Simulation summary

compound  space group  functional  calculated energy gap [eV]
Ti2AgIn  No. 123  GGA-PBEsol  0.00